Computed values

Compound & Symmetry & Case & observed & Method & Remark & Result \\
\hline
Ru$_{6}$Si (ruthenium silicide) & Cmcm, No. 63 & - & - & r2SCAN meta-GGA & - & mean atomic volume 13.2 Å3/atom \\
WRuIr$_{2}$Pt intermetallic & P2$_{1}$/m, No. 11 & - & - & r2SCAN meta-GGA & - & mean atomic volume 14.5 Å3/atom \\
FeNbTe2 & Pmna & double counting: fixed, bands: r2scan, kelvin: 600 & - & r2SCAN+DMFT at 600 K with a fixed double counting & - & magnetic-ion share of the DMFT DOS at the gap edge where that share is smaller (0 if gapless or if a wide band sets the gap) 0.00 % \\
YZn$_{3}$GaBi$_{4}$ intermetallic & P1, No. 1 & - & - & r2SCAN+rVV10 & - & mass per unit volume 8.55 g cm⁻³; formation energy ΔE$_{cp}$ relative to the most competing phases 57 meV atom⁻¹; cohesive energy of the solid 2.74 eV per atom; density of states at the Fermi level 0.19 per eV per atom \\
Y3MnO6 & P-1 & - & - & r2SCAN+U & the magnetic order is undecided & maximum local magnetic moment 3.43 Bohr magnetons; magnetization 0.34 T; energy change from FM to the most stable non-FM ordering 0.0 meV per magnetic atom \\
Li$_{3}$Ag$_{2}$Al$_{5}$S$_{10}$ (lithium silver aluminum sulfide) & Pna2$_{1}$, No. 33 & - & - & r2SCANh & - & net spin moment 0.00 Bohr magnetons per atom \\
IrO(NO$_{3}$)$_{2}$ & P4$_{1}$, No. 76 & - & - & r2SCAN+rVV10 & - & mass per unit volume 4.15 g cm⁻³; formation energy ΔE$_{cp}$ relative to the most competing phases 71 meV atom⁻¹; cohesive energy of the solid 4.08 eV per atom \\
AuVSe3 & P-1 & - & - & r2SCAN+rVV10 & the magnetic order is undecided & net spin moment 0.21 Bohr magnetons per atom \\
LiTaNb$_{2}$N$_{4}$ (lithium tantalum niobium nitride) & Pnnm, No. 58 & (110)-oriented surface & - & r2SCAN meta-GGA & - & E$_{vac}$ − E$_{F}$ 3.06 eV \\
MnO2 & I41/amd & - & MnO2 (phase not stated): bulk modulus 340 GPa (polycrystal, adiabatic, Birch-Murnaghan fit, initial density 4.31 g/cm3, shock-wave Hugoniot) & r2SCAN+U & - & incompressibility 192 GPa \\
LaMg$_{2}$H$_{7}$ (lanthanum magnesium hydride) & P4$_{1}$2$_{1}$2, No. 92 & - & - & r2SCAN meta-GGA & - & E$_{form}$ -0.43 eV per atom \\
CsRbCu$_{4}$F$_{12}$ (cesium rubidium copper fluoride) & I-4m2, No. 119 & - & - & r2SCAN+rVV10 & - & mass per unit volume 4.50 g cm⁻³; formation energy ΔE$_{cp}$ relative to the most competing phases 1 meV atom⁻¹; cohesive energy of the solid 3.76 eV per atom \\